Computed values

formula & space group & system & functional & average DOS within approximately ±0.2 eV of the Fermi level [states/eV per atom] \\
\hline
Mo2TiWTe8 & Pm & ultrathin sheet, 1-layer slab & PBE+D3(BJ) & 0.433 \\